DFT results

PET-OMAD-S+D3(BJ) (machine-learned potential) predicts that Sc₂GaAlN₄ (space group P3m1, No. 156) has a ΔEf of -1.42 eV/atom.

AM05 predicts that Li₂AgBi (space group F-43m, No. 216) has a ΔEf of -0.35 eV/atom.

PBE gives AlLuO₃ (space group P3m1, No. 156) a ΔEf of -2.97 eV/atom.

PBEsol gives Zr₃O (space group R-3c, No. 167) a ΔEf of -1.48 eV/atom.

PET-OMat-S (machine-learned potential) predicts that NaLaPI (space group P4/mmm) has a ΔEf of -1.24 eV/atom.

rev-vdW-DF2 gives Mo4S2SeTe5 (space group P3m1) a ΔEf of -0.45 eV/atom.

PBEsol gives Fe₁₃Sn₃ (space group Pm-3m, No. 221) a ΔEf of 0.03 eV/atom.

PBE+U predicts that NiSnP₂O₈ (space group Pmc2₁, No. 26) has a ΔEf of -2.31 eV/atom.

PBE+U gives Ba₂LaMn₄O₈ (space group Cmmm, No. 65) a ΔEf of -2.55 eV/atom.

r²SCAN predicts that ordered CdS₀.₆Se₀.₄ (space group I-4m2, No. 119) has a ΔEf of -0.77 eV/atom.

PET-OMat-S (machine-learned potential) predicts that ordered Sn₀.₇₅Si₀.₂₅ (space group P3m1, No. 156) has a ΔEf of 0.12 eV/atom.

optB88-vdW gives Al5InN6 (space group P31m) (remark: doubtful: it includes the strain energy of another functional's geometry) a ΔEf of -1.40 eV/atom.